DFT results

r2SCAN+rVV10 gives molybdenum mononitride (P6_3/mmc, no. 194) a N(E) within ~0.4 eV of EF of 0.372 states/eV per atom.